Calculated properties

| formula | symmetry | method | remark | ΔEf [eV/atom] |
|---|---|---|---|---|
| Ag2MnGaSe4 | Aem2 | TM | doubtful: it includes the strain energy of another functional's geometry | -0.23 |
| NbTiZn4 | F-43m | r2SCAN | - | -0.19 |